Calculated properties

r²SCAN+rVV10 predicts that the (2 0 1) high-pressure monoclinic niobium trisulphide surface has a work function φ of 4.98 eV. DFT-r2SCAN predicts that CuScS2 (copper scandium sulfide) (P3m1) has a crystal density of 3.96 g/cc, an energy relative to the most stable decomposition products of -30 meV per atom and a cohesive energy of 4.95 eV atom⁻¹.